formula; space group; case; functional; remark; result
MgHgS2; Pna21; (100) surface, 14.2 Å film; TASK; -; computed band gap 2.71 eV
GaMg5Sn; P4/mmm; -; HSEsol; -; density of states within about 0.4 eV of the Fermi level 0.254 states/eV per atom
BaCa2MgSe4; Cmcm; I substitutional on Se (I_Se) (next to 2 Mg), dopant: I, 6.25%; r2SCAN meta-GGA; -; "lattice constant a 4.299 Å; lattice constant b 14.52 Å; lattice constant c 14.72 Å; mean distance from the doped site to its 2 nearest neighbours 2.825 Å; change in volume per atom 1.618 %"
Cu3Au-type MnPt3; -; Ga substitutional on Pt (Ga_Pt), 1-in-24 replacement; DFT (PBEsol); -; substitution energy -0.94 eV
Ta2WMo; F-43m; neutral W vacancy, 32-atom cell; HSE06 hybrid DFT; -; density of states within about 0.4 eV of the Fermi level 0.685 states/eV per atom
ordered InTe0.5Se0.5; -; nanosheet; DFT (PBEsol); doubtful; electron affinity 4.48 eV
In7GaP8; Fmm2; neutral P-on-In antisite (site 1 of 3), 32-atom cell, from the pure elements; SOGGA11; -; formation energy 2.11 eV
AgAlCaY; F-43m; -; EV93; -; "density of states within about 0.2 eV of the Fermi level 0.546 states/eV per atom; mean Fermi velocity 5.297 10⁵ m/s"
lanthanum yttrium sulfide; P2_1/m; (110) surface, d_slab = 10.6 Å; r2SCAN meta-GGA; -; ionization potential 6.08 eV
Rh4Al; I4/m; (110) surface, 12.6 Å film; DFT (PBEsol); -; density of states within about 0.2 eV of the Fermi level 1.222 states/eV per atom
MgMo2Si2; P4/mbm; -; PBEsol+DMFT; -; "largest lasting moment of a d shell in the paramagnet 0.057 μB; largest instantaneous moment of a d shell 1.679 μB; mass enhancement of the quasiparticles 1.092"
Pt2SSeTe2; P-3m1; As substitutional on S (As_S), 1-in-6 replacement; PET-MAD-S 1.6 (machine-learned potential); doubtful: it includes the strain energy of another functional's geometry; substitution energy -0.32 eV